In3O (space group R-3c)
functional: vdW-DF2
calculated band gap: 0.00 eV

AgCuHgGeSe4 (space group Ama2), +2.4% uniaxial strain along [100]
functional: PBEsol
calculated band gap: 0.00 eV

Zr5Ni4Al (space group P4/m), +0.8% uniaxial strain along [110]
functional: MACE-MPA-0 (machine-learned potential)
energy relative to the unstrained cell: 0.275 meV/atom
uniaxial stress, positive in tension: 0.638 GPa

GeH2 (space group Pnma)
functional: MACE-MPA-0 (machine-learned potential)
remark: doubtful: it relaxed to a cell whose proportions differ from the given one's by over 8%
volume: 14.3 Å³/atom

FeMgLiO3 (space group Imm2), under uniaxial strain of +0.75% in the [001] direction
functional: PBEsol
remark: doubtful: it relaxed to a cell whose proportions differ from the given one's by over 8%
net moment: 0.00 μB/atom

Cr3Si-type AlMo3
functional: r²SCAN
volume: 15.2 Å³/atom

AlCuRu (space group Imma)
functional: MACE-MPA-0 (machine-learned potential)
energy of formation: -0.10 eV/atom

HgLi2SiSe3Te (space group P1), 50% unlike-species pairs, P1 ordering
functional: r²SCAN
mean electron mass: 0.19 m_e